Computed values

With DFT (LDA), we obtain for monoclinic NbWS4 (space group No. 10) (remark: doubtful: it includes the strain energy of another functional's geometry) an energy of mixing from NbS2 and WS2 in the P-3m1 structure of -7.300 meV/atom.